Computed values

GGA-PBEsol predicts that Hf3TiN4 (Pm-3m) has a DOS within ~0.4 eV of EF of 0.364 states/eV per atom.
Experiment gives Fe3Al (Fm-3m) an ordered moment of 1.46 μB (D03, for Fe, 298 K, A site, neutron diffraction). GGA-PBE predicts that D03 triiron aluminide has a DOS within ~0.4 eV of EF of 0.964 states/eV per atom, a spin polarization around the Fermi energy of -33.81 % and a maximum local spin moment of 2.397 μB.
r2SCAN+D3(BJ)-ATM gives NbSiC2 (#156) a DOS within ~0.4 eV of EF of 0.251 states/eV per atom.
RPBE gives a neutral H interstitial in Co2NiSi6 (P-3m1) (36-atom cell) a DOS within ~0.4 eV of EF of 0.210 states/eV per atom.
PBE+D3(BJ) gives V_Te^{0} in HfSTe (#187) (supercell size: 24 atoms) a DOS within ~0.4 eV of EF of 0.561 states/eV per atom.
r²SCAN gives As_Si (3-fold site) in WRuSi (#157) (1 in every 9 substituted) (remark: doubtful: the average over energy may be far from the value at the Fermi level itself, and can even change the other way) a DOS within ~0.4 eV of EF of 0.803 states/eV per atom.
GGA-PBEsol gives Mo_W in tungsten digermanide (WGe2) (#139) (1 in every 9 substituted) a DOS within ~0.4 eV of EF of 0.268 states/eV per atom.
DFT-LDA predicts that ZrTi2N3 (#10) has a DOS within ~0.4 eV of EF of 0.395 states/eV per atom.
LAK gives PtPdCo2Si4 (#6) a DOS within ~0.4 eV of EF of 0.214 states/eV per atom.
r2SCAN+D3(BJ) gives V_Si^{0} in Li2Si (#166) (supercell size: 24 atoms) a DOS within ~0.4 eV of EF of 0.252 states/eV per atom.
GGA-PBE gives Ga substituting for Ge (next to 1 Mo, 5 Si and 4 W) in W2MoGe2Si4 (Cm) (1 in 6) a DOS within ~0.4 eV of EF of 0.196 states/eV per atom.
GGA-PBEsol gives Al_Os in osmium (Os) (#194) (1 in every 36 substituted) (remark: doubtful) a DOS within ~0.4 eV of EF of 0.612 states/eV per atom.
GGA-PBEsol gives a neutral S interstitial in TiSnS2Te2 (P3m1) (24-atom cell) (remark: doubtful) a DOS within ~0.4 eV of EF of 0.483 states/eV per atom.
r2SCAN+rVV10 gives SnPtSe4 (#164) a DOS within ~0.4 eV of EF of 0.167 states/eV per atom.
r²SCAN predicts that Zr_Hf in HfMoN2 (#187) (1 in every 9 substituted) has a DOS within ~0.4 eV of EF of 0.258 states/eV per atom.
GGA-PBEsol predicts that Mn_Rh in Ti2Ru3RhAl2 (#123) (1 in every 4 substituted) has a DOS within ~0.4 eV of EF of 0.482 states/eV per atom.